Simulation summary

Sn2S3Se (Pmc21), sheet, 1 layer
functional: PBE+D3
remark: doubtful
electron affinity: 5.1 eV

rhombohedral MoS$_{2}$, two-dimensional structure, N = 3 layers
functional: rev-vdW-DF2
remark: doubtful
electron affinity: 4.4 eV
measured: MoS2 (P63/mmc): electron affinity = 4 eV

orthorhombic Ga$_{2}$InP$_{3}$(1 1 0) slab (Cmc2$_{1}$, #36), 7.7 Å thick film
functional: WC
electron affinity: 3.8 eV

GaAl4P4As (R3m), (11-20) surface, 3.9 Å film
functional: DFT-LDA
electron affinity: 4.0 eV

trigonal CdMgSSe(11$\bar{2}$0) slab (P3m1, #156), 4.2 Å thick film
functional: BLYP
electron affinity: 3.1 eV

monoclinic ordered InTe0.25Se0.25S0.5 (Pm), isolated sheet, 1L
functional: r2SCAN+D4
remark: doubtful
electron affinity: 4.4 eV

trigonal AlGa$_{2}$P$_{2}$As(11$\bar{2}$0) slab (P3m1, #156), 5.9 Å thick film
functional: PBEsol+D3
electron affinity: 4.9 eV

monoclinic Ga$_{4}$In$_{2}$SeS$_{5}$ (Cm, #8), two-dimensional structure, N = 2 layers
functional: r2SCAN+D3(BJ)
remark: doubtful
electron affinity: 4.0 eV

Bi2Te2S (R3m), sheet, 2 layers
functional: GGA-PBEsol
remark: doubtful
electron affinity: 4.2 eV

zinc-blende InSb(1 1 0) slab, 6.9 Å thick film
functional: GGA-PBEsol
electron affinity: 4.5 eV
measured: electron affinity = 4.59 eV (single crystal, (110) face, photoelectric threshold minus gap)

trigonal PtS$_{2}$ (P$\bar{3}$m1, #164), two-dimensional structure, N = 3 layers
functional: HSE03
electron affinity: 4.8 eV

Bi$_{2}$OS$_{2}$, two-dimensional structure
functional: GGA-PBEsol
electron affinity: 3.5 eV